Calculated properties

1. Ga4PBi3 (P-43m): rSCAN formation energy -0.07 eV per atom
2. Ca2Ir2Ga (Immm): PET-OMAD-S (machine-learned potential) formation energy -0.54 eV per atom
3. Sc4 Se3 Te1 (Pm-3m): DFT (r2SCAN) formation energy -1.62 eV per atom
4. Co1 P1 Rh1 (P4/nmm): DFT (LDA) (remark: doubtful: it includes the strain energy of another functional's geometry) formation energy -0.74 eV per atom
5. C5 Si4 W1 (R3m): DFT (PBEsol) formation energy -0.03 eV per atom
6. Ag1 Au1 Sn2 (P21/m): PET-MAD-S 1.6 (machine-learned potential) formation energy 0.02 eV per atom
7. Bi2 In2 Pd4 Sb1 Sn1 (Cm): PET-OMat-S (machine-learned potential) formation energy -0.33 eV per atom
8. Ag2 Au2 Ge1 Sb3 (P4/mmm): vdW-DF-C09 (remark: doubtful: it includes the strain energy of another functional's geometry) formation energy 0.25 eV per atom
9. C1 N5 Nb4 Ta2 (C2/m): DFT (PBEsol) formation energy -1.20 eV per atom
10. Ge2 Hf1 Ni2 (P4/nmm): WC (remark: doubtful: it includes the strain energy of another functional's geometry) formation energy -0.49 eV per atom
11. Ag2 Al4 La3 (C2/m): SevenNet-l3i5 (machine-learned potential) formation energy -0.44 eV per atom
12. As3 Ga5 P1 Sb1 (Cm): SG4 (remark: doubtful: it includes the strain energy of another functional's geometry) formation energy -0.23 eV per atom
13. Hf3Cu2Al7 (R-3m): DFT (r2SCAN) formation energy -0.40 eV per atom
14. Ba4 H4 Se1 Te1 (Cmmm): DFT (r2SCAN) formation energy -1.25 eV per atom
15. Al1 W1 (P4/nmm): hybrid DFT (HSE06) (remark: doubtful: it includes the strain energy of another functional's geometry) formation energy -0.11 eV per atom
16. Ga6 La2 Ni1 (Fm-3m): hybrid DFT (HSE06) (remark: doubtful: it includes the strain energy of another functional's geometry) formation energy -0.65 eV per atom
17. C2 Si3 Ta2 Zr4 (C2): DFT (LDA) (remark: doubtful: it includes the strain energy of another functional's geometry) formation energy -0.39 eV per atom
18. Ga1 In1 Se2 (Pmma): PET-MAD-S 1.6+D3(BJ) (machine-learned potential) formation energy -0.66 eV per atom
19. Ba1 Ge7 P12 (R-3): SCAN+rVV10 (remark: doubtful: it includes the strain energy of another functional's geometry) formation energy -0.21 eV per atom
20. Al2 Ni2 Pt1 Ru1 (P4mm): DFT (r2SCAN) formation energy -0.43 eV per atom
21. Cd3 S3 Se1 Zn1 (Cm): SevenNet-l3i5+D3(BJ) (machine-learned potential) formation energy -0.67 eV per atom
22. In1 Ni2 U2 (P4/mbm): PET-OMat-S (machine-learned potential) formation energy -0.07 eV per atom
23. RbMnVCl6 (P312): DFT (PBEsol) formation energy -1.40 eV per atom
24. Ca3 Ni2 Sn4 (C2/m): BEEF-vdW (remark: doubtful: it includes the strain energy of another functional's geometry) formation energy -0.47 eV per atom